Q: What does r²SCAN+rVV10 give for ZnEt2 adsorbed on GaAs(100)-(2×2), ending in As-S pairs (coverage 0.78 per nm², intact) (remark: at best metastable, as a reacted form is lower in r2SCAN+rVV10)?
A: The shortest nonbonded distance from adsorbate Zn to surface As is 3.12 Å and the largest change in Zn-C bond length on adsorption is 0.015 Å.